r2SCAN gives a Ga atom (bonded to 4 O; 3.86 Å from the defect) at interstitial H (charge -1; as a hydroxyl; nearest metals Ga at 2.4 Å, Zn at 2.5 Å, Zn at 2.5 Å, In at 2.6 Å and In at 3.1 Å) in low-density amorphous InGaZnO4 (5.24 g/cm³) (remark: such values missed their lab check; a learned potential made the glass; metals trap two of the electrons, and in HSE06 such forms are almost never as stable as charge +1; includes a lasting rearrangement of the glass) a quadrupole coupling C_Q of ⁷¹Ga of 15.0 MHz and a field-gradient asymmetry η of 0.66.
r2SCAN gives a Ga atom (bonded to 4 O; 3.34 Å from the defect) at interstitial H (charge +1; as a hydroxyl; nearest metals Zn at 2.5 Å, In at 2.7 Å, Zn at 2.8 Å, Ga at 3.0 Å and Zn at 3.0 Å) in amorphous In-Ga-Zn oxide (In:Ga:Zn = 1:3:2) (remark: such values missed their lab check; a learned potential made the glass) a quadrupole coupling C_Q of ⁷¹Ga of 24.9 MHz and a field-gradient asymmetry η of 0.25.
r2SCAN gives a Ga atom (bonded to 4 O; 3.34 Å from the defect) at an O vacancy holding one H (charge +1; as H on metal; the missing O was bonded to 1 In and 2 Ga; nearest metals Ga at 1.9 Å, In at 2.5 Å, Ga at 2.9 Å, Ga at 2.9 Å and Ga at 3.3 Å) in amorphous In-Ga-Zn oxide (In:Ga:Zn = 1:4:1) (remark: such values missed their lab check; a learned potential made the glass) a quadrupole coupling C_Q of ⁷¹Ga of 16.0 MHz and a field-gradient asymmetry η of 0.76.
r2SCAN predicts that a Ga atom (bonded to 5 O; 3.73 Å from the defect) at an O vacancy holding one H (charge -1; as H on metal; the missing O was bonded to 3 Ga; nearest metals Ga at 1.6 Å, Ga at 1.6 Å, Ga at 2.1 Å, Ga at 3.3 Å and Ga at 3.4 Å) in am-Ga2O3 (remark: such values missed their lab check; a learned potential made the glass; metals trap two of the electrons, and in HSE06 such forms are almost never as stable as charge +1; the sign means little, as η is near 1) has a quadrupole coupling C_Q of ⁷¹Ga of -29.6 MHz and a field-gradient asymmetry η of 0.91.
LAK on r2SCAN geometries gives a Ga atom (bonded to 4 O; 3.83 Å from the defect) at an O vacancy (charge +2; the missing O was bonded to 3 In; nearest metals In at 2.6 Å, In at 2.6 Å, In at 2.7 Å, In at 3.1 Å and In at 3.5 Å) in amorphous mixed oxide of indium, gallium and zinc in the atomic proportions 3:1:1 (remark: such values missed their lab check; a learned potential made the glass; the sign means little, as η is near 1) a quadrupole coupling C_Q of ⁷¹Ga of -15.6 MHz.
LAK on r2SCAN geometries predicts that a Ga atom (bonded to 4 O at 1.82 to 1.86 Å) in amorphous mixed oxide of indium, gallium and zinc in the atomic proportions 2:1:1 (quenched structure 1, no defects) (remark: such values missed their lab check; a learned potential made the glass) has a quadrupole coupling C_Q of ⁷¹Ga of -15.0 MHz.
r2SCAN gives a Ga atom (bonded to 4 O; to 5 O without the defect; 2.26 Å from the defect) at an O vacancy (charge +2; the missing O was bonded to 1 In and 2 Ga; nearest metals In at 2.2 Å, Ga at 2.2 Å, Ga at 2.3 Å, In at 3.4 Å and Zn at 3.4 Å) in amorphous In-Ga-Zn oxide (In:Ga:Zn = 2:3:1) (remark: such values missed their lab check; a learned potential made the glass) a quadrupole coupling C_Q of ⁷¹Ga of 17.4 MHz and a field-gradient asymmetry η of 0.76.